## a-InGaZnO4 obtained at a quenching rate of 3 K ps⁻¹, Ga atom (bonded to 5 O; 3.75 Å from the defect) at an O vacancy (charge 0; the missing O was bonded to 2 Ga and 2 Zn; nearest metals Ga at 1.5 Å, Zn at 1.8 Å, Zn at 1.9 Å, Ga at 2.4 Å and Zn at 3.5 Å)
LAK on r2SCAN geometries results
remark: such values missed their lab check; a learned potential made the glass; the sign means little, as η is near 1
quadrupole coupling C_Q of ⁷¹Ga: 9.2 MHz